At the r²SCAN, fully quasi-harmonic level, AlTiOs$_{2}$ (space group Fm-3m) shows a fully quasi-harmonic mean linear thermal expansivity at T = 300 K computed with r2SCAN of 6.2 ×10⁻⁶ K⁻¹.
At the r²SCAN level, Zn$_{9}$Mo (space group P-3m1) shows a fully quasi-harmonic mean linear thermal expansivity at T = 300 K computed with r2SCAN of 20.2 ×10⁻⁶ K⁻¹ and a magnitude of negative relative to positive mode contributions to the thermal expansion coefficient at 300 K (r2SCAN) of 0.0 %.
According to r²SCAN, Zn$_{15}$Tm$_{2}$Li$_{2}$ (space group R-3m) has a fully quasi-harmonic mean linear thermal expansivity at T = 300 K computed with r2SCAN of 20.9 ×10⁻⁶ K⁻¹, an absolute ratio of negative- to positive-Grüneisen mode contributions to thermal expansion at 300 K, calculated with r²SCAN of 0.0 % and an Eα² at 300 K (Young's modulus E, mean linear CTE α from r2SCAN) of 44.0 J/(m³ K²).
According to r²SCAN, åkermanite-type FeSr$_{2}$Si$_{2}$O$_{7}$ has a fully quasi-harmonic mean linear thermal expansivity at T = 300 K computed with r2SCAN of 8.8 ×10⁻⁶ K⁻¹ and an absolute ratio of negative- to positive-Grüneisen mode contributions to thermal expansion at 300 K, calculated with r²SCAN of 4 %.
At the r²SCAN, fully quasi-harmonic level, antifluorite Na2S (space group Fm-3m) shows a fully quasi-harmonic mean linear thermal expansivity at T = 300 K computed with r2SCAN of 28.6 ×10⁻⁶ K⁻¹.
At the r²SCAN level, Mg2Pd5CdPb2 (space group R3m) shows a fully quasi-harmonic mean linear thermal expansivity at T = 300 K computed with r2SCAN of 24.8 ×10⁻⁶ K⁻¹ and a magnitude of negative relative to positive mode contributions to the thermal expansion coefficient at 300 K (r2SCAN) of 0.0 %.
At the r²SCAN, fully quasi-harmonic level, Be$_{2}$SiS$_{4}$ (space group I-42m) shows a fully quasi-harmonic mean linear thermal expansivity at T = 300 K computed with r2SCAN of 7.6 ×10⁻⁶ K⁻¹.
According to r²SCAN, AuCu3-type ThSn3 (space group Pm-3m) has a fully quasi-harmonic mean linear thermal expansivity at T = 300 K computed with r2SCAN of 19.7 ×10⁻⁶ K⁻¹, an absolute ratio of negative- to positive-Grüneisen mode contributions to thermal expansion at 300 K, calculated with r²SCAN of 0.0 % and a high-temperature limit of αK_T calculated with r²SCAN of 3.71 MPa/K.
At the r²SCAN, fully quasi-harmonic level, CeS$_{2}$ (cerium disulfide) (space group Fm-3m) shows a fully quasi-harmonic mean linear thermal expansivity at T = 300 K computed with r2SCAN of 12.3 ×10⁻⁶ K⁻¹.
According to r²SCAN, K4OBr2 (space group I4/mmm) has a fully quasi-harmonic mean linear thermal expansivity at T = 300 K computed with r2SCAN of 51.4 ×10⁻⁶ K⁻¹, a magnitude of negative relative to positive mode contributions to the thermal expansion coefficient at 300 K (r2SCAN) of 0.0 % and an adiabatic temperature change with pressure dT_ad/dP (300 K, r2SCAN) of 26.4 K/GPa.
According to r²SCAN, Al$_{3}$Hf$_{4}$ (space group P6/mmm) has a fully quasi-harmonic mean linear thermal expansivity at T = 300 K computed with r2SCAN of 8.0 ×10⁻⁶ K⁻¹ and a magnitude of negative relative to positive mode contributions to the thermal expansion coefficient at 300 K (r2SCAN) of 0.0 %.
According to r²SCAN, Cu$_{6}$P$_{2}$S (space group I4/mmm) has a fully quasi-harmonic mean linear thermal expansivity at T = 300 K computed with r2SCAN of 26.1 ×10⁻⁶ K⁻¹ and a magnitude of negative relative to positive mode contributions to the thermal expansion coefficient at 300 K (r2SCAN) of 0.0 %.
According to r²SCAN, fergusonite terbium niobate has a fully quasi-harmonic mean linear thermal expansivity at T = 300 K computed with r2SCAN of 10.5 ×10⁻⁶ K⁻¹ and an absolute ratio of negative- to positive-Grüneisen mode contributions to thermal expansion at 300 K, calculated with r²SCAN of 0.0 %.
At the r²SCAN, fully quasi-harmonic level, SrCaPb2Te4 (space group P4/mmm) shows a fully quasi-harmonic mean linear thermal expansivity at T = 300 K computed with r2SCAN of 26.3 ×10⁻⁶ K⁻¹.
According to r²SCAN, fully quasi-harmonic, Mg$_{2}$C (dimagnesium carbide) (space group Fm-3m) has a fully quasi-harmonic mean linear thermal expansivity at T = 300 K computed with r2SCAN of 14.8 ×10⁻⁶ K⁻¹.
According to r²SCAN, SrBa (space group Pm-3m) has a fully quasi-harmonic mean linear thermal expansivity at T = 300 K computed with r2SCAN of 25.8 ×10⁻⁶ K⁻¹ and a magnitude of negative relative to positive mode contributions to the thermal expansion coefficient at 300 K (r2SCAN) of 0.0 %.